Calculated properties

Nb$_{3}$K$_{2}$Se$_{6}$ (Amm2, no. 38) by r²SCAN+rVV10 → total magnetic moment per atom 0.00 Bohr magnetons per atom
ScCa$_{2}$O$_{3}$ (Immm, no. 71) by DFT (r2SCAN) → total magnetic moment per atom 0.00 Bohr magnetons per atom